First-principles data

[DD-r2SCAN] 3C-gallium monophosphide, gold incorporated on the gallium sublattice, net spin 2 μB at charge 0 and 1 μB at charge -1 (remark: the spin is unsure; such barriers missed their lab check, and real ones can be far lower): Marcus capture barrier (hole capture at charge -1) = 0.43 eV
[r2SCAN + T-matrix and Boltzmann transport] beta-gallium sesquioxide [C2/m, monoclinic], copper at an interstitial site, charge +1, no free-carrier scattering, 1e20 defects/cm³, axes b < c < a (remark: this method missed its lab check on dopants that give free carriers; the defect's scattering is probably a little low): lattice thermal conductivity at 300 K (along a) = 12.1 W/(m K), lattice thermal conductivity at 300 K (along b) = 18.9 W/(m K), lattice thermal conductivity at 300 K (perpendicular to a and b) = 15.6 W/(m K)
[DD-r2SCAN] α-quartz silicon(IV) oxide, cadmium incorporated on the silicon sublattice, net spin 0 μB at charge 0 and 1 μB at charge -1 (remark: it has rearranged away from the named sites; a lower electronic state was found; the carrier changes its orbital on the way; one vibration describes it poorly; from an extrapolated curve; such barriers missed their lab check, and real ones can be far lower): classical capture barrier from the configuration-coordinate curves (hole capture at charge -1) = 1.46 eV
[PBEsol (partly with r2SCAN force constants) + T-matrix and Boltzmann transport] diamond-cubic germanium [Fd-3m, cubic], substitutional rhenium dopant, charge -1, no free-carrier scattering, 1e20 defects/cm³ (remark: the same calculation in r2SCAN missed its lab check on dopants that give free carriers; the host's gap nearly or wholly closes in this functional): reduction of the lattice thermal conductivity at 300 K = 37 %, added thermal resistivity at 300 K = 12 m K/kW
[B2GP-PLYP-D3(BJ)//ωB97X-D3(BJ)] the gas-phase dissociation ZrCp(NMe2)3 → ZrCp(NMe2)2 + NMe2 (remark: not checked against measurements): bond dissociation energy at 0 K = 3.67 eV
[r²SCAN] amorphous In-Ga-Zn-O (In:Ga:Zn = 4:2:3), O atom (bonded to 1 In, 1 Ga and 2 Zn; 3.80 Å from the defect) at interstitial H (charge +1; as a hydroxyl; nearest metals Ga at 2.4 Å, Zn at 2.5 Å, In at 2.5 Å, Zn at 2.7 Å and In at 2.7 Å) (remark: such values missed their lab check; a learned potential made the glass): quadrupole coupling C_Q of ¹⁷O = 2.53 MHz, field-gradient asymmetry η = 0.80
[optB88-vdW//rev-vdW-DF2] reaction AlH3(N(CH3)3)* → AlH3* + N(CH3)3* on Mo(110) precovered with 10.7 F per nm², 1.12 nm² cell (remark: the same calculation in rev-vdW-DF2 missed its lab check on clean surfaces' barriers; the layer has a lower arrangement that the search missed; the barrier may be too high, as the path starts above the reactants' lowest state; the layer rearranges into a higher form than its reference, and a lower one may exist; only an estimate, as no saddle converged): energy of the transition state relative to the gas-phase reactant = -1.39 eV
[r2SCAN+rVV10] adsorbate-free TiN(100), reaction AlMe3 → AlMe2* + Me* (dissociative adsorption), 1.16 nm² cell (remark: its electronic state is in doubt): Bader charge of the reacting Al atom at the transition state = 2.37 e, Bader charge of the reacting C atom at the transition state = -0.41 e
[ωB97M-V//ωB97X-D3(BJ)] gaseous WH2F3, name: trifluorodihydridotungsten: W 5d share of the orbital emptied by vertical ionization = 78 %, F 2p share of the orbital emptied by vertical ionization = 19 %, root-mean-square radius of the orbital emptied by vertical ionization = 1.3 Å
[BEEF-vdW on rescaled rev-vdW-DF2 geometries] B in-diffusion at Al-terminated Al3Ta(110), 1.4 B atoms/nm², from its most stable site up to 2.15 Å deep to that 2.15 to 5 Å deep (remark: not checked against measurements): overall barrier (without zero-point energy) = 2.65 eV
[r2SCAN+rVV10] initially bare NiAl(110), after adsorbing 4.3 I per nm², removal of one surface atom as NiI2(g), 0.92 nm² cell (remark: not checked against measurements; an upper bound): removal energy (at the easiest site found, with any ligands taken from the surface) = 5.32 eV
[ωB97X-D3(BJ)] gaseous IrH(MeCp)Cl: dipole moment = 6.03 D
[B2GP-PLYP-D3(BJ)//ωB97X-D3(BJ)] gaseous GaMe3(NHMe2), name: (dimethylamine)trimethylgallium (remark: not checked against measurements): vertical ionization energy = 8.67 eV, adiabatic ionization energy = 7.61 eV
[ωB97M(2)//PBE0-D3(BJ)] gaseous Ta(NMe2)2: energy of the quartet relative to the doublet = 28.6 kJ/mol
[transition-state theory on r2SCAN+rVV10] pristine W(110), reaction C3H7Si* → C3H7* + Si* at a full inhibitor layer of trichloro(propyl)silane (bound by Si(nPr)Cl3 → SiC3H7* + 3 Cl*; 1.3 per nm²), 1.48 nm² cell (remark: this method missed its lab check on layers' densities and losses; the products may lie far above their lowest places): log10 of the reverse rate constant in s⁻¹ (250 °C) = 11.1
[HSE06 on r2SCAN+rVV10 geometries] GaN in the flat-layer P6_3/mmc-type hexagonal structure (planarity imposed), with Zn on 16.7% and Nb on 8.33% of cation sites, stress-free, one quasi-random Ga36Zn8Nb4N48 cell (remark: not checked against measurements): highest filled level relative to the wurtzite phase's (aligned at the anions) = 0.05 eV, lowest empty level relative to the wurtzite phase's (aligned at the anions) = -0.31 eV
[LAK on r2SCAN geometries] amorphous In-Ga-Zn-O (In:Ga:Zn = 1:2:1), In atom (bonded to 6 O; to 5 O without the defect; 2.62 Å from the defect) at interstitial H (charge +1; as a hydroxyl; nearest metals Ga at 2.5 Å, Ga at 2.5 Å, In at 2.6 Å, Ga at 2.9 Å and Ga at 3.3 Å) (remark: such values missed their lab check, which had only other elements; a learned potential made the glass): quadrupole coupling C_Q of ¹¹⁵In = -175 MHz
[r²SCAN] InGaZnO4 quenched into the amorphous state at 3 K ps⁻¹, Zn atom (bonded to 4 O; 3.28 Å from the defect) at interstitial H (charge +1; as a hydroxyl; nearest metals Ga at 2.3 Å, Ga at 2.6 Å, In at 2.8 Å, In at 3.1 Å and In at 3.1 Å) (remark: not checked against measurements; a learned potential made the glass; without the cell's charged background, about 0.2 eV higher per unit of positive charge; with the core hole its sign may differ): initial-state Zn 1s binding-energy shift (relative to its element's mean in the defect-free film) = 0.27 eV, initial-state Zn 1s binding-energy shift (relative to the same atom without the defect) = 0.20 eV
[HSE06-D3(BJ)//r2SCAN+rVV10] Cl-terminated Si(001)-(2×1) except at the reaction site, reaction GeH2(g) → GeH2* (addition to dangling bonds; the Ge atom bridges the two sites) at the two atoms of one dimer (bare Ge and bare Ge), 2.36 nm² cell (remark: not checked against measurements): reaction energy (from the separated reactants to the product) = -2.88 eV
[r²SCAN] CuAl2 [I4/mcm], Mo migration by the vacancy mechanism, on Al's site, paired with a vacancy of Al (remark: not checked against measurements): solute-vacancy binding energy (positive if they attract) = 0.50 eV
[transition-state theory on r2SCAN+rVV10 (no better than guessing on published processes)] bare Mo(110) versus amorphous Si3N4 with 4.3 NH2 and 4.3 NH per nm², initial uptake of Mo(C6H6)2 with no inhibitor, precursor at 10 Pa (remark: this method missed its lab check on sticking probabilities; first steps on ideal surfaces, not a film's selectivity; one patch of a glass that a learned potential made; the limits are for a further step that takes 1 s or no time; the slab has a lower form; this approach missed its lab check on selectivity; uptake on Mo(110) may be too high; uptake on Si3N4 may be too low): lower limit of log10 of the uptake rate on Mo(110) over that on Si3N4 (150 °C) = 16.8, lower limit of log10 of the uptake rate on Mo(110) over that on Si3N4 (250 °C) = 14.5, lower limit of log10 of the uptake rate on Mo(110) over that on Si3N4 (350 °C) = 13.0, upper limit of log10 of the uptake rate on Mo(110) over that on Si3N4 (150 °C) = 20.4, upper limit of log10 of the uptake rate on Mo(110) over that on Si3N4 (250 °C) = 17.4, upper limit of log10 of the uptake rate on Mo(110) over that on Si3N4 (350 °C) = 15.2
[optB88-vdW//rev-vdW-DF2] the reaction cyclo[CCHCHCHCH]* → cyclo[CCCHCHCH]* + H* on Ni/Si-terminated NiSi(111) precovered with 13.0 Si per nm², 1.16 nm² cell (remark: the same calculation in rev-vdW-DF2 missed its lab check on clean surfaces' barriers): activation barrier from the adsorbed reactant = 1.18 eV, reverse activation barrier from the separately adsorbed products = 1.70 eV, energy of the transition state less that on the clean surface, both relative to the gas = 0.44 eV
[B3LYP-D4/C-PCM] third transition state in the aqueous cleavage of the Si-N bond of Si(NHSiH3)(NH2)2-NH2 (a cluster model of silicon nitride) by F⁻, 3 further explicit waters, etchant at 1 mol/L, associative path; at this point: Si-N breaks: Si-N distance (bond to the leaving group) = 2.708 Å, magnitude of the imaginary frequency = 88 cm-1
[r²SCAN] interstitial In solute atom in organically modified silicate glass (SiCOH) with two methyl groups to every three Si, charge 0, mean over cells' lowest sites (remark: not checked against measurements; the glass is a bond-switching model): solution energy (against bulk In) = 2.17 eV, solution energy (against a free In atom) = -0.23 eV
[r2SCAN+rVV10] one V atom on defect-free freestanding single-layer 1T-HfSe2, at the transition state for passing through: distance from the sheet's mid-plane = 0.42 Å, Bader charge of V = 0.92 e, Hirshfeld moment of V = 1.58 μB, net spin moment = 1 μB, shortest V-Se distance = 2.38 Å, shortest V-Hf distance = 2.62 Å
[r²SCAN] gallium mononitride [F-43m, cubic], shifted antiphase boundary (APB) on the (110) plane, repeated every 30 Å (remark: not checked against measurements): computed band gap narrowing = 0.145 eV, valence band edge relative to the perfect crystal's = 0.145 eV, conduction band edge relative to the perfect crystal's = 0.000 eV
[ωB97M(2)//PBE0-D3(BJ)] gas-phase reaction Al(iPr-amd)I2 → Al(CH3)I2 + CH3CH(CH3)NC(CH3)NCHCH3, iPr-amd: N,N'-diisopropylacetamidinate (remark: not checked against measurements): reaction enthalpy at 298 K = 290.2 kJ/mol
[r2SCAN+rVV10] H-terminated Si(111) with one H per top-layer Si atom, etch step (*Si)SiCl3 + HCl(g) → *SiH + SiCl4(g) (HCl breaking the last Si-Si back bond; once the site has reacted with 2 HCl), 1.15 nm² cell (remark: other bonds change too; the product probably lies well above its usual form): zero-point correction to the reaction energy (from the separated reactants to the separated products) = 0.06 eV
[rev-vdW-DF2] reaction 1/3 Ru(s) + Zn(C2H5)2(g) → 1/3 RuZn3(s) + 3/2 C(s) + 5/2 CH4(g) (remark: this method missed its lab check, putting depositions too far uphill): electronic reaction energy = -2.44 eV, reaction free energy with each gas at 1 bar (200 °C) = -3.19 eV, reaction free energy with each gas at 1 bar (300 °C) = -3.33 eV, reaction free energy with each gas at 1 bar (400 °C) = -3.46 eV
[PBE0-D3(BJ)//ωB97X-D3(BJ)] gas-phase electron-impact dissociative ionization ZrCl2(OH) + e⁻ → OH⁺ + ZrCl2 + 2e⁻ (remark: not checked against measurements): thermochemical threshold energy at 0 K = 18.50 eV
[r2SCAN+rVV10] a single Mo adatom on bare WC(0001), ending in W: distance to the nearest W atom (at the easiest hop's saddle) = 2.43 Å, height above the clean surface's outermost atom (at the easiest hop's saddle) = 1.91 Å, Bader charge (at the easiest hop's saddle) = -0.12 e, magnitude of its Hirshfeld spin moment (at the easiest hop's saddle) = 0.00 μB
[LAK + Boltzmann transport with a constant mean free path] Ca3Cu2Al7 [R-3m], r2SCAN structure (remark: not checked against measurements): transverse orbital magnetoresistance Δρ/ρ (averaged over three axes, with field times mean free path at 100 T nm) = 2.4 %, transverse orbital magnetoresistance Δρ/ρ (averaged over three axes, with field times mean free path at 1000 T nm) = 55 %, longitudinal orbital magnetoresistance Δρ/ρ (averaged over three axes, with field times mean free path at 100 T nm) = 1.0 %, longitudinal orbital magnetoresistance Δρ/ρ (averaged over three axes, with field times mean free path at 1000 T nm) = 18 %